Computed values

When a surface Ti atom (bonded to 8 Si, and to N of the adsorbate; 0.1 Å above the adsorbate-free surface's top heavy atom; one of 2 alike) beside intact adsorbed Hf(NMe2)4 on clean C54-TiSi2(001) (areal coverage of 0.64 per square nanometer) is calculated with RPBE ΔSCF on r2SCAN+rVV10 geometries (remark: its lab check passed, but had no case like this; the thin slab distorts; the surface is metastable, as it has a lower form), the core-level Ti 2p3/2 binding-energy shift (relative to the substrate's own line) is 0.77 eV.
We ran r2SCAN+rVV10 on Gd-doped layered hexagonal AlN (8.33% of cation sites, layers held flat) (epitaxial constraint: wurtzite-phase (0001), biaxial strain -1%, single quasirandom configuration, Al44Gd4N48) and found that its volume per cation site is 19.74 Å³, its c/a ratio is 1.477 and its mean in-plane stress (positive if tensile) is -36.3 GPa.